Calculated properties

rock salt zirconium mononitride
functional: PET-OMat-S (machine-learned potential)
remark: without LO-TO splitting
top optical phonon: 462 cm-1

potassium sodium selenide K$_{5}$NaSe$_{3}$ (space group P-62m, no. 189)
functional: PBEsol
calculated band gap: 1.12 eV

MoReS$_{3}$Se (space group P3m1, no. 156)
functional: vdW-DF-C09
density of states within about 0.2 eV of the Fermi level: 0.561 states/eV per atom
spin polarisation near the Fermi level: 6.70 %
largest spin moment on one atom: 0.236 μB

silver vanadium fluoride Ag$_{2}$VF$_{5}$ (space group C2/c, no. 15)
functional: PBE+U
volume: 15.0 Å³/atom